Computed values

Q: What does anisotropic Eliashberg theory in r2SCAN give for Nb3Mo2B12 (R-3m) (spin-orbit: if heavy)?
A: The anisotropic Eliashberg Tc with the r2SCAN functional (incl. SOC correction, if any) is 3.3 K.

Q: What does r2SCAN with independent particles and HSE06's gap give for AsNaO7P2 (P1) (gap: HSE06, wavelength: 589, thickness: 500)?
A: The spread in the absorption edge across light polarizations is 0.20 eV, the linear absorption coefficient at a wavelength of 589 nm is 0.00 per μm, the maximum theoretical power conversion efficiency (PCE) of a solar absorber layer 500 nm thick is 0.0 %, the ion-clamped dielectric constant within the independent-particle approximation (IPA) is 2.94 and the Abbe coefficient is 45.1.

Q: What does r²SCAN give for AsGe3O8 (Immm)?
A: The enthalpy of formation is -1.54 eV per atom.

Task: estimate the r²SCAN result for B4GeO14SiSr4 (P1).
Answer: volumetric mass density 4.14 g/cm³ and formation energy with respect to competing phases 20 meV per atom

Task: estimate the r²SCAN result for B8Si2Y5 (P4/mbm).
Answer: orientationally averaged coefficient of linear thermal expansion αL at 300 K from fully quasiharmonic r²SCAN calculations 7.5 10⁻⁶/K, fraction of the positive contribution to thermal expansion canceled by modes with negative Grüneisen parameters at 300 K (r2SCAN) 0.00 % and mean (∂P/∂T)_V (300–1000 K, r2SCAN) 3.20 MPa/K

Q: What does r²SCAN give for Po2Te (P4/mmm)?
A: The volumetric mass density is 8.47 g/cm³, the formation energy with respect to competing phases is 59 meV per atom, the atomisation energy per atom is 2.16 eV per atom and the total DOS at the Fermi energy is 0.57 per eV per atom.

Q: What does r²SCAN give for yttrium chromate(VI) (C222)?
A: The net magnetization is 0.00 Bohr magnetons per atom.

Measurements on KF (Fm-3m) find a band gap of 10.7 eV (rocksalt).
Q: What does HSE give for B1 potassium fluoride?
A: The calculated smallest direct gap is 8.26 eV.